DFT results

formula	system	method	spin magnetic moment within the atom-centered spheres of the CuCl at 141.97 fs into the trajectory [Bohr magnetons]	spin magnetic moment within the atom-centered spheres of the CuCl at 167.93 fs into the trajectory [Bohr magnetons]	spin magnetic moment within the atom-centered spheres of the CuCl at 203.66 fs into the trajectory [Bohr magnetons]	spin magnetic moment within the atom-centered spheres of the CuCl at 243.84 fs into the trajectory [Bohr magnetons]
initially clean Cu(110) with 8.4 Cl atoms added per nm²	recoil ejection of CuCl from the surface, kick along the outward normal to the group CuCl as a whole with ligands that it shared with its neighbours, which has 7 Cu-Cu, 1 Cu-Cl and 2 Cl-Cu bonds to the surface and whose Cu lies 1.82 Å below the highest atom, 0.72 nm² cell at 0 K, one trajectory after a recoil of 5.587 eV	r²SCAN molecular dynamics	0.00	0.00	0.00	0.00